{"formula": "one Ir atom on free-standing single-layer 1H-MoS2 with 2 S vacancies at nearest separation across the two faces, at +4% (tensile) biaxial strain", "xc": "rev-vdW-DF2 on r2SCAN+rVV10 geometries", "remark": "not checked against measurements; leaving the opening costs more", "ΔE‡ for passage through the sheet, relative to the landing site [eV]": 0.39}
{"formula": "amorphous form of InGaZnO4", "case": "In atom (neighbours O at 2.01, 2.07, 2.09 and 2.17 Å; nearest metal Ga at 3.34 Å; 3.97 Å from the defect) at interstitial H (charge 0; as H on metal; nearest metals Zn at 1.8 Å, Zn at 2.7 Å, Ga at 3.0 Å, Ga at 3.3 Å and Ga at 3.3 Å)", "xc": "HSE06 on r2SCAN geometries", "remark": "a learned potential made the glass; this method's Ga and In couplings were 30 to 70% too small in two measured radicals; the isotropic part lacks core polarization; this form is never the stable one in HSE06", "a_iso(¹¹⁵In) [MHz]": -7.3, "A_min(¹¹⁵In) (hyperfine principal value of smallest magnitude) [MHz]": -5.5, "intermediate-magnitude principal value of the ¹¹⁵In hyperfine tensor [MHz]": -8.1, "¹¹⁵In hyperfine coupling tensor principal component (largest in magnitude) [MHz]": -8.4}
{"formula": "amorphous Si3N4 surface with 4.3 NH2 and 4.3 NH groups per nm²", "case": "surface Si atom (bonded to 3 N, and to N of the adsorbate; 1.3 Å below the adsorbate-free surface's top heavy atom) beside intact adsorbed Zr(NMe2)4, coverage 0.86 per nm²", "xc": "r2SCAN ΔSCF on r2SCAN+rVV10 geometries", "remark": "its lab check passed, but had no case like this; one small patch, and a learned potential made the glass; the surface is metastable, as it has a lower form; partly dissociated, with a bond stretched by over 18%; a bond of the surface opens", "Si 2p3/2 binding energy (referenced to the vacuum level of the adsorbate-free surface, calibrated to one measured line) [eV]": 105.93, "ΔBE(Si 2p3/2) vs. the substrate peak [eV]": 0.70, "initial-state component of the Si 2p3/2 binding energy shift with respect to the substrate line [eV]": 0.63, "final-state contribution to the Si 2p3/2 core-level shift relative to the substrate peak [eV]": 0.07}
{"formula": "SiF* dissociation to F* and Si* on the Mo(110) surface", "xc": "harmonic transition-state theory on rev-vdW-DF2", "remark": "this method missed its lab check on barriers", "log10 k_fwd (s⁻¹) at 200 °C": 1.8, "log10 k_fwd (s⁻¹) at 300 °C": 3.7, "log10 k_fwd (s⁻¹) at 400 °C": 5.0, "log10 k_b (s⁻¹ per site, unit coverages) at 300 °C": 5.6}